Computed values

Os$_{4}$GeSi$_{3}$ in R$\bar{3}$m by r²SCAN → magnetic moment 0.0 μB/atom
NbIrTi₆Sr₁₆O₃₂ in P1̄, no. 2 by r2SCANh → magnetic moment 0.0 μB/atom
LaSi$_{2}$ in P4$_{2}$/mmc by r²SCAN → magnetic moment 0.0 μB/atom
Sr7MnTaW7O32 in P1 by r2SCAN+U+rVV10 (remark: the magnetic order is undecided) → magnetic moment 0.1 μB/atom